First-principles data

Formula & System & Method & Remark & Arrhenius activation energy of the reaction from the adsorbed state (250 °C) [eV] & Log10 of the prefactor of the reaction from the adsorbed state in s⁻¹ (250 °C) & Log10 of the rate constant of the reaction from the adsorbed state in s⁻¹ (250 °C) & Log10 of the reverse rate constant in s⁻¹ (250 °C) & Log10 of the reaction probability per collision (250 °C) \\
\hline
amorphous SiO2 with 4.1 OH per nm² & reaction O-H* + Hf(NO3)4 → O-Hf(NO3)3* + HNO3, 1.45 nm² cell, gas at 10 Pa & transition-state theory on r2SCAN+rVV10 & this method missed its lab check on sticking probabilities; one patch of a glass that a learned potential made; the slab has a lower form & 1.11 & 14.6 & 3.8 & 7.7 & -2.6 \\